Computed values

Q: What does PBE0-D3(BJ) give for the gas-phase reaction Rh(dmap)3 → Rh(dmap)2 + dmap (dmap: 1-dimethylamino-2-propoxo)?
A: The Rh-O bond length to the leaving ligand in the reactant is 1.968 Å, the Rh-N bond length to the leaving ligand in the reactant is 2.247 Å, the sum of Wiberg-Mayer bond orders to the leaving ligand is 0.86, the Σq_Bader over the atoms of the leaving ligand, reactant state is -0.41 e and the electronic dissociation energy to unrelaxed fragments is 409 kJ mol⁻¹.

Task: estimate the PBE0-D3(BJ) result for the gas-phase reaction Rh(hfac)(C2H4)2 → Rh(C2H4)2 + hfac (hfac: hexafluoroacetylacetonato).
Answer: Rh-O bond length to the leaving ligand in the reactant 2.052 Å, sum of Wiberg-Mayer bond orders to the leaving ligand 0.64, Σq_Bader over the atoms of the leaving ligand, reactant state -0.69 e and electronic dissociation energy to unrelaxed fragments 495 kJ mol⁻¹